tetragonal CaMoO4(001)/cubic PrN(100) stack by r²SCAN+rVV10 with HSE06 band edges (remark: 4f levels left out) -> VBM of the film relative to the substrate -4.40 eV, CBM of the film relative to the substrate -0.00279 eV